According to harmonic transition-state theory on RPBE//rev-vdW-DF2, the elementary step Si$_{2}$H$_{6}$* → SiH$_{3}$SiH$_{2}$* + H* on F-covered Ir(211) with 12.8 preadsorbed F atoms per nm² (lateral cell area: 1.09 nm²) (remark: the layer rearranges into a higher form than its reference, and a lower one may exist; a pose with a barely broken bond is lower; an adsorbed state may be short-lived; it may split as it lands; the barrier may be too low, as DFT didn't follow the whole path; an earlier saddle may be higher; the reactant is unbound in this method, so this means little) has a log10(k$_{1}$/s⁻¹), forward step, T = 200 °C of 13.0, a log10(k$_{1}$/s⁻¹), forward step, T = 300 °C of 13.1 and a log10(k$_{1}$/s⁻¹), forward step, T = 400 °C of 13.1.

According to harmonic transition-state theory on r2SCAN+rVV10//rev-vdW-DF2, the surface reaction CHCHO_ads → C$_{2}$H$_{2}$_ads + O_ads on single-crystal Rh(100) (remark: the same calculation in rev-vdW-DF2 missed its lab check on barriers) has a log10(k$_{1}$/s⁻¹), forward step, T = 200 °C of 0.7, a log10(k$_{1}$/s⁻¹), forward step, T = 300 °C of 2.8, a log10(k$_{1}$/s⁻¹), forward step, T = 400 °C of 4.4 and a lg(k$_{rev}$/s⁻¹) at 300 °C, site-normalised, unit coverages of -1.8.

At the harmonic transition-state theory on RPBE//rev-vdW-DF2 level, the reaction HCOOH* → HCO* + OH* on Ru(0001) precovered with 5.9 CO per nm² (1.02 nm² cell) (remark: the reactant is unbound in this method, so this means little) shows a log10(k$_{1}$/s⁻¹), forward step, T = 200 °C of 8.1, a log10(k$_{1}$/s⁻¹), forward step, T = 300 °C of 8.9 and a log10(k$_{1}$/s⁻¹), forward step, T = 400 °C of 9.5.

At the harmonic transition-state theory on RPBE//rev-vdW-DF2 level, the reaction MoH2Cp2* + O* → MoH2(cyclo[CCHCHCHCH])(Cp)* + OH* on Mo(110) (remark: an adsorbate's ring lies on the surface, and has nearly left its metal) shows a base-10 logarithm of the per-site forward rate constant in s⁻¹ at 200 °C and unit coverages of -3.2, a base-10 logarithm of the per-site forward rate constant in s⁻¹ at 300 °C and unit coverages of -0.4, a base-10 logarithm of the per-site forward rate constant in s⁻¹ at 400 °C and unit coverages of 1.6 and a lg(k$_{rev}$/s⁻¹) at 300 °C, site-normalised, unit coverages of 1.5.